First-principles data

Task: estimate the HSE result for Pt_Zr in monoclinic ZrO2 [P21/c, No. 14] (charge +2, spin 1, about C1 symmetry, nucleus: Zr with 7 O at 2.06 to 2.26 Å, 4.33 Å from the atom with the most spin) (remark: hardly checked against measurements for such a metal; a lower, rearranged state exists; the isotropic part is numerically unsure by about 3 MHz; the isotropic part lacks core polarization).
Answer: smallest-magnitude principal value of the ⁹¹Zr hyperfine tensor -4.28 MHz, ⁹¹Zr principal hyperfine coupling constant of intermediate magnitude -4.34 MHz and A(⁹¹Zr) principal value (largest in magnitude) -7.86 MHz